| Compound | Symmetry | System | Theory | Remark | Result |
|---|---|---|---|---|---|
| ScAl3N4 | Pm, #6 | +3% biaxial strain in the (100) plane | PET-OMat-S+D3(BJ) (machine-learned potential) | - | E(ε) − E(0) 18.30 meV per atom; ⟨σ∥⟩ (tension positive) 8.136 GPa |
| AlCo3Ge2 | P6/mmm, #191 | - | r2SCAN+rVV10 | doubtful: it includes the strain energy of another functional's geometry | formation energy -0.17 eV per atom |
| In3AlN3P | P3m1 | - | r2SCAN+SOC | - | electronic DOS in a window of about ±0.2 eV centered on the Fermi energy 0.074 states/eV per atom |
| Cu2ZnGeTeSe3 | P1 | - | r²SCAN | - | volume per atom 23.1 Å3/atom |
| Cd6S3Se2Te | P3m1, #156 | - | Stillinger-Weber (force field) | without LO-TO splitting | highest phonon wavenumber at q = 0 (without LO–TO splitting) 364 cm⁻¹ |
| GaAl6As5Sb2 | R3m, #160 | - | r²SCAN | - | unit cell dimension a 4.115 angstrom; lattice parameter c 70.64 angstrom; ρ 4.087 g/cc; mean nearest-neighbour (NN) spacing 2.485 angstrom |
| NiZnTe | F-43m, #216 | - | GGA-PBEsol | - | B0 104 GPa |
| HgCd2SSe2 | P3m1, #156 | - | r²SCAN | - | volume per atom 27.9 Å3/atom |